Computed values

bare Si(100), with buckled dimers (p(2×2)), reaction BCl3 → BCl2* + Cl* (dissociative adsorption), simulation cell of area 1.18 nm² by HSE06-D3(BJ)//r2SCAN+rVV10 (remark: not checked against measurements) -> reaction energy ΔE (separated reactants → product) -2.16 eV, reaction energy (from the separated reactants to the product, at the best site found) -2.45 eV
gaseous GeBrI2⁺, singlet, cation of: bromodiiodogermyl radical by ωB97X-D3(BJ) -> Ge partial atomic charge (Hirshfeld) 0.43 e, Br partial atomic charge (Hirshfeld) 0.11 e, Hirshfeld partial charge on each iodine atom 0.23 e
reaction of adsorbed HCOOH with adsorbed Cl to give adsorbed HCOO and adsorbed HCl on Rh(111) pre-covered with 6.0 Cl atoms per nm², A = 1.01 nm² by harmonic transition-state theory on r2SCAN+rVV10//rev-vdW-DF2 (remark: the same calculation in rev-vdW-DF2 missed its lab check on clean surfaces' barriers; the slab's lower magnetic state isn't used) -> lg(kf/s⁻¹) at 200 °C, site-normalised, unit coverages 3.8, lg(kf/s⁻¹) at 300 °C, site-normalised, unit coverages 5.3, lg(kf/s⁻¹) at 400 °C, site-normalised, unit coverages 6.5, base-10 logarithm of the per-site reverse rate constant in s⁻¹ at 300 °C and unit coverages 8.6
amorphous In-Ga-Zn oxide (In:Ga:Zn = 4:2:3), O atom (bonded to 1 Ga and 3 Zn; 2.63 Å from the defect) at an O vacancy (charge 0; the missing O was bonded to 2 In and 2 Zn; nearest metals In at 1.7 Å, In at 2.2 Å, Zn at 2.2 Å, Zn at 2.6 Å and In at 3.4 Å) by r2SCAN meta-GGA (remark: such values missed their lab check; a learned potential made the glass) -> ¹⁷O quadrupole coupling constant (C_Q) 1.65 MHz, EFG tensor asymmetry 0.74
β-Si3N4(0001) surface with OH and NH densities of 6.0 and 6.0 nm⁻², respectively, reaction N-H* + Ru(dmpd)2 → N-Ru(dmpd)* + Hdmpd (Ru(dmpd)2 = bis(2,4-dimethylpentadienyl)ruthenium), 1.50 nm² supercell, gas pressure 10 Pa by transition-state theory on HSE06-D3(BJ)//r2SCAN+rVV10 (remark: r2SCAN+rVV10 missed its lab check on sticking probabilities; a higher saddle may lie on the way; the slab has a lower form; with estimated vibrations) -> log10 of net reaction events per site per second at 150 °C, disregarding competing reactions -17.4, log10 of net reaction events per site per second at 250 °C, disregarding competing reactions -14.3, log10 of net reaction events per site per second at 350 °C, disregarding competing reactions -12.1, log10 of net reaction events per site per second at 450 °C, disregarding competing reactions -10.5
bare TiN(100), reaction Mo(NMe2)4 → C8H23MoN4* + H* (by C-H scission, on the surface's metal atoms; Mo(NMe2)4 = tetrakis(dimethylamido)molybdenum) at a full inhibitor layer of aniline (bound by aniline → C6H6N* + ½ H2; 4.5 per nm²), less one molecule per cell,, 1.78 nm² cell, gas at 10 Pa by transition-state theory on rev-vdW-DF2//r2SCAN+rVV10 (remark: not checked against measurements; from a constrained structure, not a true saddle; with estimated vibrations) -> activation energy for reaction out of the adsorbed state from the Arrhenius equation at 250 °C 1.72 eV, base-10 logarithm of the unimolecular rate constant from the adsorbed state in s⁻¹ at 250 °C -8.6, decadic logarithm of the reaction probability per incident molecule at 250 °C -21.8
m-hafnium oxide, point defect N_O, O site in a shell of 3 Hf, mean radius 2.08 Å, charge states +4 and +3 with net moments of 1 μB and 0 μB respectively, the +3 state being metastable by HISS (remark: it has rearranged away from the named sites; one charge is never the lowest (negative U); other motions may carry the capture; such barriers missed their lab check, and real ones can be far lower) -> Eb (Marcus), electron capture, q = +4 0.77 eV
the reaction Co(CO)* → Co* + CO* on Co/Si-terminated CoSi(100) precovered with 9.4 SiCl per nm², 1.17 nm² cell by optB88-vdW//rev-vdW-DF2 (remark: this method puts whole depositions too far uphill; the layer rearranges into a higher form than its reference, and a lower one may exist) -> ΔE_rxn (species adsorbed separately) 0.34 eV